{"formula": "In4AlSb5", "sg": "Imm2, No. 44", "xc": "DFT-PBEsol", "elastic Debye temperature [K]": 207.3}